Q: What does RPBE on rescaled rev-vdW-DF2 geometries give for the Cu_Ti point defect 4.2 Å beneath the Al-terminated (110) surface of γ-TiAl (indices in the basis of the four-atom cell's lattice vectors) (remark: the same calculation in rev-vdW-DF2 missed its lab check on pure metals)?
A: The substitution energy (Cu taken from solid Cu, Ti returned to solid Ti) is 0.49 eV.

Task: estimate the r²SCAN result for Sb_Ta substitutional defect in amorphous TaN (sample mean, one value per site) (remark: not checked against measurements; a learned potential made the glass).
Answer: substitution energy (against bulk Sb and bulk Ta) 4.36 eV

Task: estimate the rev-vdW-DF2 result for one aluminum atom incorporated on the silicon sublattice in the outermost plane of the silicon-terminated (111) face of NiSi2 (remark: this method missed its lab check on pure metals).
Answer: substitution energy (Al taken from solid Al, Si returned to solid Si) -0.32 eV and segregation energy (from the like site 4.6 Å deep, negative if this site is favored) 0.47 eV

Q: What does r²SCAN+rVV10 on rescaled rev-vdW-DF2 geometries give for the Mo_Co defect 3.0 Å beneath the Co/Si-terminated (100) surface of CoSi (remark: the same calculation in rev-vdW-DF2 missed its lab check on pure metals; the slab may have a lower magnetic state; the clean slab may be magnetic)?
A: The substitution energy (Mo taken from solid Mo, Co returned to ferromagnetic solid Co) is 1.73 eV.

Task: estimate the r²SCAN+rVV10 on rescaled rev-vdW-DF2 geometries result for Mg substituting for one Ti atom at a depth of 1.3 Å in Al-terminated Al3Ti(110) (remark: the same calculation in rev-vdW-DF2 missed its lab check on pure metals).
Answer: substitution energy (Mg taken from solid Mg, Ti returned to solid Ti) 1.69 eV and segregation energy (from the like site 4.0 Å deep, negative if this site is favored) 0.04 eV

Q: What does rev-vdW-DF2 give for zinc replacing one host atom in the outermost plane of the molybdenum (111) surface (remark: this method missed its lab check on pure metals)?
A: The substitution energy (Zn taken from solid Zn, Mo returned to solid Mo) is -0.85 eV and the segregation energy (from the like site 5.2 Å deep, negative if this site is favored) is -1.78 eV.

Q: What does rev-vdW-DF2 give for Ti-substituted θ-CuAl2(001) (Al-terminated, one Al → Ti, site depth 2.3 Å) (remark: this method missed its lab check on pure metals)?
A: The substitution energy (Ti taken from solid Ti, Al returned to solid Al) is -0.16 eV and the segregation energy (from the like site 4.7 Å deep, negative if this site is favored) is 0.14 eV.

Task: estimate the rev-vdW-DF2 result for copper replacing one host atom in the outermost plane of the ruthenium (0001) surface (remark: this method missed its lab check on pure metals).
Answer: substitution energy (Cu taken from solid Cu, Ru returned to solid Ru) 0.01 eV and segregation energy (from the like site 4.2 Å deep, negative if this site is favored) -0.82 eV

Q: What does rev-vdW-DF2 give for substitutional N at the W site 3.1 Å below the Si-terminated (112) surface of tetragonal WSi2 (optimized geometry has N off its nominal site) (remark: this method missed its lab check on pure metals; metastable, as a structure with a displaced host atom lies lower)?
A: The substitution energy (N taken from gaseous NH3 minus 3/2 H2, W returned to solid W) is 3.13 eV and the segregation energy (from the like site 5.1 Å deep, negative if this site is favored) is -1.17 eV.

Task: estimate the rev-vdW-DF2 result for substitutional Al at a lattice site 4.6 Å below the stepped Ir(211) surface (remark: this method missed its lab check on pure metals).
Answer: substitution energy (Al taken from solid Al, Ir returned to solid Ir) -1.27 eV

Task: estimate the r²SCAN+rVV10 on rescaled rev-vdW-DF2 geometries result for one W atom replacing one Si atom 0.4 Å under the Si-terminated (10-12) face of NbSi2 (remark: the same calculation in rev-vdW-DF2 missed its lab check on pure metals).
Answer: substitution energy (W taken from solid W, Si returned to solid Si) 2.91 eV and segregation energy (from the like site 4.1 Å deep, negative if this site is favored) 0.38 eV

Task: estimate the rev-vdW-DF2 result for a substitutional Mo impurity at a lattice site 3.9 Å beneath the (100) surface of Pd (remark: this method missed its lab check on pure metals).
Answer: substitution energy (Mo taken from solid Mo, Pd returned to solid Pd) -1.31 eV